According to HSE06, Ba<sub>2</sub>GeS<sub>4</sub> [Pnma, No. 62] has a calculated band gap of 3.36 eV.
At the r²SCAN level, a (113) slab of Au<sub>2</sub>RhIn [P4/mmm, No. 123] (remark: perhaps lowered by a distortion) shows a surface energy of 1.13 J/m2.
According to r²SCAN, AuSn<sub>2</sub>P [R-3m, No. 166] has a volume of 22.1 Å³/atom.
At the r²SCAN level, Co<sub>21</sub>In<sub>2</sub>B<sub>6</sub> [Fm-3m, No. 225] shows a net moment of 0.99 μB/atom.
At the r²SCAN level, a (201) slab of D011 NiAl<sub>3</sub> (without spin polarization) shows a work function of 4.44 eV.
At the r2SCAN+rVV10 level, the (011) surface of Cu7S4 [Pnma] shows a surface energy of 0.51 J/m2.
According to r²SCAN, RbK2(CO3)F [C2] has a net moment of 0.00 μB/atom.
According to r²SCAN, TlLa<sub>3</sub>O<sub>6</sub> [Cmc2<sub>1</sub>, No. 36] has a volume of 16.7 Å³/atom.
According to r²SCAN, Fe2Co2Al [R-3m] has a calculated band gap of 0.00 eV.
At the PBEsol+DMFT at 600 K, paramagnetic level, thortveitite-type Mn<sub>2</sub>P<sub>2</sub>O<sub>7</sub> shows a largest instantaneous local moment along one axis by DMFT of 4.89 μB, a paramagnet's largest lasting local moment along one axis by DMFT of 4.88 μB and a gap of the paramagnet by DMFT of 5.5 eV.
According to HSE06, CsPt<sub>2</sub>S<sub>3</sub> [R-3m, No. 166] has a calculated least direct gap of 2.20 eV and a calculated band gap with spin-orbit coupling of 2.07 eV.
According to HSE06, Al<sub>2</sub>SnTe [I-42d, No. 122] has a calculated least direct gap of 1.71 eV.